First-principles data

* In-site-doped InGaZnO₄ (R3m, Zr/(Zr + In) = 4 at.%, N_Zr = 4.9×10²⁰ cm⁻³), crystal with Ga and Zn in separate layers, periodic array of neutral dopants, at the undoped r2SCAN lattice, site symmetry 3m: r2SCAN (remark: not checked against measurements) average first-shell distance around zirconium 2.140 Å, minimum nearest-neighbor bond length d_min of Zr 2.107 Å, longest bond distance from Zr to its first coordination shell 2.174 Å, Zr off-center displacement 0.22 Å, average nearest-neighbor distance of the replaced atom in the undoped crystal 2.188 Å